Formula	Case	Theory	Remark	Result
amorphous SiO2 with 4.1 OH per nm²	reaction O-H* + Hf(NMe2)4 → O-Hf(NMe2)3* + HNMe2 (Hf(NMe2)4 = tetrakis(dimethylamido)hafnium) at a full inhibitor layer of CF3COOH (bound by CF3COOH + OH* → C2O2F3* + H2O; 3.4 per nm²), 1.45 nm² cell, gas at 10 Pa	transition-state theory on HSE06-D3(BJ)//r2SCAN+rVV10	not checked against measurements; from a constrained structure, not a true saddle; one patch of a glass that a learned potential made; the slab has a lower form; with estimated vibrations	log10 of the rate constant of the reaction from the adsorbed state in s⁻¹ (250 °C) 4.2
amorphous Si3N4 film surface with NH2 and NH site densities of 4.3 and 4.3 nm⁻², respectively	reaction [C4H11N]* + HfCl4 → [C4H11N]·HfCl4* at a full inhibitor layer of butylamine (bound by BuNH2 → C4H11N*; 1.7 per nm²), 1.16 nm² periodic slab, gas held at 10 Pa	transition-state theory on optB88-vdW//r2SCAN+rVV10	not checked against measurements; an unconfirmed saddle; its edge-sharing tetrahedra may be unusually reactive; one patch of a glass that a learned potential made; the reference layer relaxed to a lower form; the slab has a lower form; with estimated vibrations	log10 of the rate constant of the reaction from the adsorbed state in s⁻¹ (250 °C) -1.4
a-Al2O3 slab with 7.2 surface OH per nm²	reaction O-H* + MoO2Br2 → O-MoO2Br* + HBr at a full inhibitor layer of aniline (bound by aniline + OH* → C6H6N* + H2O; 4.5 per nm²), 1.11 nm² periodic slab, gas held at 10 Pa	transition-state theory on HSE06-D3(BJ)//r2SCAN+rVV10	not checked against measurements; from a constrained structure, not a true saddle; one patch of a glass that a learned potential made; the slab has a lower form; the top may be a constrained point on the way into the layer; with estimated vibrations	log10 of the rate constant of the reaction from the adsorbed state in s⁻¹ (400 °C) 1.1
clean Ru(0001) surface	reaction [C4H10O3P]H* + MoO2Cl2 → [C4H10O3P]MoOCl2(OH)* at a full inhibitor layer of butylphosphonic acid (bound by BuPO3H2 → PC4H10O3* + ½ H2; 5.7 per nm²), 1.57 nm² periodic slab, gas held at 10 Pa	transition-state theory on optB88-vdW//r2SCAN+rVV10	not checked against measurements; an inhibitor lifts off the surface, over an unknown barrier; an unconfirmed saddle; its electronic state is in doubt; the adsorbed precursor is ionized, so this holds only at about one per cell; the reference layer relaxed to a lower form; with estimated vibrations	log10 of the rate constant of the reaction from the adsorbed state in s⁻¹ (400 °C) 2.2
a-HfO2 slab with 6.7 surface OH per nm²	reaction APTES → C9H22NO3Si* + H* (by N-H scission; APTES = (3-aminopropyl)triethoxysilane), 1.19 nm² periodic slab, gas held at 10 Pa	transition-state theory on ωB97M-V//r2SCAN+rVV10	r2SCAN+rVV10 missed its lab check on sticking probabilities; a higher saddle may lie on the way; an unconfirmed saddle; one patch of a glass that a learned potential made; with estimated vibrations	log10 of the rate constant of the reaction from the adsorbed state in s⁻¹ (250 °C) -1.4